DFT results

Q: What does r2SCAN meta-GGA give for Fe3CuO (space group Pm-3m)?
A: The lowest optical-branch frequency at the BZ center (negative for an imaginary mode) is 75.20 1/cm.

Q: What does MACE-MPA-0 (machine-learned potential) give for BaNdPt4 intermetallic (space group F-43m, no. 216)?
A: The lowest optical-branch frequency at the BZ center (negative for an imaginary mode) is 77.04 1/cm.

Task: estimate the PET-OMat-S (machine-learned potential) result for Ge4Sn3Se2Te5 (space group R3m, no. 160).
Answer: lowest optical-branch frequency at the BZ center (negative for an imaginary mode) 20.49 1/cm

Task: estimate the MACE-MPA-0 (machine-learned potential) result for the calcium magnesium gold silicide CaMgAuSi2 (space group I-4m2, no. 119).
Answer: lowest optical-branch frequency at the BZ center (negative for an imaginary mode) 80.88 1/cm